First-principles data

At the a mean-field microkinetic model on RPBE//rev-vdW-DF2 (worse than guessing on published processes) level, three-step thermal ALD of Mo on Mo(110) with the pulse sequence MoCp(C3H5)(CO)2–CH3CH2I–H2 (doses: 10 Pa for 2 s then 100 Pa for 10 s then 100 Pa for 10 s, with 5 s purges) (remark: this model missed its lab check; the precursor already loosens a ligand as it lands; the model has no sink for the precursor's carbon, so any that stays limits growth; no growth of Mo, with solid C favoured; that may be false, as this functional puts deposition too far uphill) shows a net growth per cycle (GPC) of Mo at 100 °C of 0.00 atoms/nm² and a net growth per cycle (GPC) of Mo at 200 °C of 0.00 atoms/nm².